formula & space group & method & remark & result & experimental value \\
\hline
BeSiSb2 & I-42d & r²SCAN+rVV10 & - & highest phonon frequency ω_max 508 cm^-1; average phonon frequency 259 cm^-1; Debye temp. (from avg. phonon frequency) 497 K; largest phonon DOS gap 159 cm^-1; energy of zero-point lattice vibrations 48.2 meV per atom; gravimetric heat capacity at constant volume (298 K) 0.302 J g⁻¹ K⁻¹ & - \\
Sr2Ca2Bi2O & I4/mmm & r²SCAN+rVV10 & - & highest phonon frequency ω_max 368 cm^-1; maximum ωLO(Γ) 329 cm^-1; average phonon frequency 144 cm^-1; Debye temp. (from avg. phonon frequency) 277 K; largest phonon DOS gap 0 cm^-1; energy of zero-point lattice vibrations 26.9 meV per atom & - \\
Ba2CaF8 & Cm & r2SCAN meta-GGA & - & highest phonon frequency ω_max 403 cm^-1; maximum ωLO(Γ) 396 cm^-1; average phonon frequency 195 cm^-1; Debye temp. (from avg. phonon frequency) 374 K; largest phonon DOS gap 0 cm^-1; energy of zero-point lattice vibrations 36.3 meV per atom & - \\
wurtzite beryllium monoxide & - & r2SCAN meta-GGA & - & highest phonon frequency ω_max 1112 cm^-1; maximum ωLO(Γ) 1112 cm^-1; average phonon frequency 630 cm^-1; Debye temp. (from avg. phonon frequency) 1209 K; largest phonon DOS gap 51 cm^-1; energy of zero-point lattice vibrations 117.2 meV per atom & zone-centre LO phonon = 1095 cm⁻¹ (wurtzite, single crystal, E1), Debye temperature = 1173 K (approximate) \\
BaIn2Te2S2 & Cccm & r²SCAN+rVV10 & - & highest phonon frequency ω_max 321 cm^-1; average phonon frequency 134 cm^-1; Debye temp. (from avg. phonon frequency) 258 K; largest phonon DOS gap 33 cm^-1; energy of zero-point lattice vibrations 25.0 meV per atom; gravimetric heat capacity at constant volume (298 K) 0.243 J g⁻¹ K⁻¹ & - \\
silver(I) disulfate (Ag2S2O7) & P-1 & r2SCAN meta-GGA & - & highest phonon frequency ω_max 1319 cm^-1; maximum ωLO(Γ) 1319 cm^-1; average phonon frequency 447 cm^-1; Debye temp. (from avg. phonon frequency) 857 K; largest phonon DOS gap 205 cm^-1; energy of zero-point lattice vibrations 83.1 meV per atom & - \\
AgMnSnS4 & Imma & r2SCAN meta-GGA & may be too low, without LO-TO splitting & highest phonon frequency ω_max 361 cm^-1 & - \\
MgRhF6 & R-3 & r2SCAN meta-GGA & - & highest phonon frequency ω_max 676 cm^-1; maximum ωLO(Γ) 676 cm^-1; average phonon frequency 310 cm^-1; Debye temp. (from avg. phonon frequency) 595 K; largest phonon DOS gap 39 cm^-1; energy of zero-point lattice vibrations 57.7 meV per atom & - \\
InAlWO6 & P-31c & r2SCAN meta-GGA & - & highest phonon frequency ω_max 841 cm^-1; average phonon frequency 410 cm^-1; Debye temp. (from avg. phonon frequency) 787 K; largest phonon DOS gap 29 cm^-1; energy of zero-point lattice vibrations 76.3 meV per atom; gravimetric heat capacity at constant volume (298 K) 0.379 J g⁻¹ K⁻¹ & - \\
RbLiS & P4/nmm & r2SCAN meta-GGA & - & highest phonon frequency ω_max 424 cm^-1; maximum ωLO(Γ) 424 cm^-1; average phonon frequency 190 cm^-1; Debye temp. (from avg. phonon frequency) 364 K; largest phonon DOS gap 28 cm^-1; energy of zero-point lattice vibrations 35.3 meV per atom & - \\
zincblende silver monoiodide & - & r²SCAN+rVV10 & - & highest phonon frequency ω_max 125 cm^-1; maximum ωLO(Γ) 120 cm^-1; average phonon frequency 77 cm^-1; Debye temp. (from avg. phonon frequency) 147 K; largest phonon DOS gap 14 cm^-1; energy of zero-point lattice vibrations 14.2 meV per atom & Debye temperature = 134 K (zincblende); AgI (β, wurtzite, P63mc): zone-centre LO phonon = 124 cm⁻¹ (single crystal, E1) \\
Ag2AsPS4 & P1 & r²SCAN+rVV10 & - & highest phonon frequency ω_max 499 cm^-1; maximum ωLO(Γ) 499 cm^-1; average phonon frequency 199 cm^-1; Debye temp. (from avg. phonon frequency) 382 K; largest phonon DOS gap 51 cm^-1; energy of zero-point lattice vibrations 37.0 meV per atom & - \\
tapiolite-(Mn) (manganese(II) tantalate) & - & r²SCAN+U & - & highest phonon frequency ω_max 882 cm^-1; average phonon frequency 356 cm^-1; Debye temp. (from avg. phonon frequency) 683 K; largest phonon DOS gap 28 cm^-1; energy of zero-point lattice vibrations 66.2 meV per atom; gravimetric heat capacity at constant volume (298 K) 0.335 J g⁻¹ K⁻¹ & - \\
Y2CuGe4O12 & P-1 & r2SCAN meta-GGA & - & highest phonon frequency ω_max 904 cm^-1; maximum ωLO(Γ) 901 cm^-1; average phonon frequency 388 cm^-1; Debye temp. (from avg. phonon frequency) 745 K; largest phonon DOS gap 157 cm^-1; energy of zero-point lattice vibrations 72.2 meV per atom & - \\
Ba2LaRuO6 & R-3 & r2SCAN meta-GGA & - & highest phonon frequency ω_max 739 cm^-1; average phonon frequency 270 cm^-1; Debye temp. (from avg. phonon frequency) 518 K; largest phonon DOS gap 122 cm^-1; energy of zero-point lattice vibrations 50.2 meV per atom; gravimetric heat capacity at constant volume (298 K) 0.344 J g⁻¹ K⁻¹ & - \\
Eu2(CN2)Cl2 & C2/m & r2SCAN meta-GGA & - & highest phonon frequency ω_max 2099 cm^-1; maximum ωLO(Γ) 2099 cm^-1; average phonon frequency 349 cm^-1; Debye temp. (from avg. phonon frequency) 670 K; largest phonon DOS gap 733 cm^-1; energy of zero-point lattice vibrations 64.9 meV per atom & - \\